Simulation summary

HSE06 predicts that HMnOI (No. 26) (-1% (010) biaxial strain) has a calculated band gap of 2.3 eV.